DFT results

We ran DFT-PBEsol on the copper mercury fluoride CuHgF₅ in P1̄, no. 2 and found that its lattice parameter a is 3.792 Å, its lattice constant b is 5.340 Å and its length of lattice vector c is 5.476 Å.
When the (100) surface of Na3CrO4 in I-42m (12.5 Å film) is calculated with r2SCAN+rVV10, the magnetic moment is 0.1 μB per atom.
We ran TM on MnIrSn in F-43m and found that its DOS within ~0.4 eV of E_F is 0.787 states/eV per atom, its spin polarization around the Fermi energy is -35.28 % and its largest local magnetic moment (spin contribution) is 3.614 Bohr magnetons.
We ran DFT-PBEsol on an indium dopant on a tin site in intermetallic Zr₃Sn in Pm3̄m, no. 221 (1 in every 8 substituted) and found that its DOS within ~0.4 eV of E_F is 1.207 states/eV per atom.
We ran SevenNet-0 (machine-learned potential) on the calcium magnesium niobium nitride Ca₃MgNb₂N₆ in P1, no. 1 and found that its volume is 15 Å³ per atom.
When Pt2Ge in Pnma is calculated with DFT-PBEsol, the formation energy per atom is -0.4 eV atom⁻¹.
We ran DFT-PBEsol on a (101̄0)-oriented surface of intermetallic MnNi₅ in P6̄2m, no. 189 (3.7 Å thick film) and found that its specific surface energy is 2.7 J/m^2.
We ran MACE-MPA-0 (machine-learned potential) on a tantalum dopant on a vanadium site in L10 IrV (1 in every 16 substituted) and found that its substitution energy is -0.2 eV.
When the lanthanum lutetium aluminum oxide La₃LuAl₄O₁₂ in Im3̄m, no. 229 is calculated with DFT-r2SCAN, the volume is 11 Å³ per atom.
We ran r2SCAN+SOC on a neutral titanium-on-tungsten antisite defect in hafnium tungsten titanium carbide HfWTi₃C₅ in R3m, no. 160 (40-site supercell, all Δμ = 0 relative to the elemental phases) (remark: doubtful: it includes the strain energy of another functional's geometry) and found that its formation enthalpy is -2.4 eV.
When ZrSeTe in Cm, no. 8 is calculated with r2SCAN+D3(BJ), the volume is 29 Å³ per atom.
When Cd2SnPbP4 in I-4 is calculated with DFT-r2SCAN, the θ_D from elastic constants is 260.9 K.
We ran r2SCAN+D3(BJ) on an atomically thin sheet of vanadium selenide VSe₅ in Cmcm, no. 63 (1L) and found that its formation energy per atom is -0.3 eV atom⁻¹.
We ran DFT-HSE06 on a (100)-oriented surface of intermetallic CoCu₃Al₅ in I4̄m2, no. 119 (8.0 Å thick film) and found that its DOS within ~0.2 eV of E_F is 0.257 states/eV per atom, its spin polarization around the Fermi energy is -10.81 % and its largest local magnetic moment (spin contribution) is 1.708 Bohr magnetons.
We ran vdW-DF-cx on a (001)-oriented surface of rhodium niobium oxide RhNbO₄ in P2/c, no. 13 (7.7 Å thick film) and found that its E_vac − E_F is 5.6 eV.
We ran r2SCAN+SOC on VNbCSn in P3̄m1, no. 164 and found that its DOS within ~0.4 eV of E_F is 0.589 states/eV per atom.
When a silicon dopant on a bismuth site in indium bismuth selenide In₃Bi₃Se₈ in R3̄m, no. 166 (1 in every 6 substituted) is calculated with DFT-HSE06 (remark: doubtful: it includes the strain energy of another functional's geometry), the substitution energy is 0.8 eV.
We ran AM05 on Ti substituting for Ba in Ba2CuO3 in Immm (1 in 10) (remark: doubtful: it includes the strain energy of another functional's geometry) and found that its substitution energy is -0.1 eV.
We ran HISS on a (0001)-oriented surface of Al in R3̄m, no. 166 (14.0 Å thick film) and found that its E_vac − E_F is 4.1 eV. Experiment gives Al (phase not stated) a work function of 4.28 eV (polycrystal or average over low-index faces).
When BaCo2N2 in I4/mcm is calculated with DFT-r2SCAN, the formation energy per atom is -0.4 eV atom⁻¹.
When the (100) surface of HfS in I41md (11.8 Å film) is calculated with SevenNet-0 (machine-learned potential), the specific surface energy is 1.0 J/m^2.
When S substituting for Te (site 3 of 4) in Cd2ZnSeTe2 in P3m1 (1 in 16) is calculated with DFT-PBEsol, the substitution energy is -0.6 eV.
We ran TM on BiKSSe in Cm, no. 8 (remark: doubtful: it includes the strain energy of another functional's geometry) and found that its formation energy per atom is -0.9 eV atom⁻¹.
We ran DFT-r2SCAN on NiLaO₆I in P312, no. 149 and found that its largest local magnetic moment (spin contribution) is 1.675 Bohr magnetons.
We ran SOGGA on a (100)-oriented surface of HfGeTe in P4/nmm, no. 129 (3.8 Å thick film) (remark: doubtful) and found that its E_vac − E_F is 4.3 eV.
We ran DFT-PBEsol on Zr substituting for I (site 2 of 4) in NaAuI4O12 in P1 (1 in 8) and found that its cell spin magnetic moment is 1 Bohr magnetons and its largest local magnetic moment (spin contribution) is 0.236 Bohr magnetons.
When CrPO₅ in P4/n, no. 85 is calculated with DFT-r2SCAN (remark: doubtful: it includes the strain energy of another functional's geometry), the formation energy per atom is -2.1 eV atom⁻¹.
When the (100) surface of RbNa2SbO4 in I-42m (5.9 Å film) is calculated with DFT-PBEsol, the electron affinity χ is 3.3 eV.
We ran MS1 on a neutral Al interstitial in LaAl2Si2 in P-3m1 (45-atom cell, from the pure elements) (remark: doubtful: it includes the strain energy of another functional's geometry) and found that its formation enthalpy is 0.9 eV.
When a (112̄0)-oriented surface of intermetallic Co₄PdNi in P3m1, no. 156 (6.3 Å thick film) is calculated with DFT-PBEsol, the specific surface energy is 2.5 J/m^2.
When the rubidium nickel bromide RbNiBr₃ in P6₃/mmc, no. 194 is calculated with DFT-HSE06 (remark: not the ground state), the calculated widest DOS gap near the Fermi level E_F is 3.284 eV, the calculated electronic gap between occupied and empty levels is 3.284 eV and the largest local magnetic moment (spin contribution) is 1.637 Bohr magnetons.
We ran DFT (LDA) on Pt₂Nb₂S₄Te₃Se in P1, no. 1 (remark: doubtful: it includes the strain energy of another functional's geometry) and found that its formation energy referenced to the Cm phases of NbPtS₂Se₂ and NbPtS₂Te₂ is -5.126 meV/atom.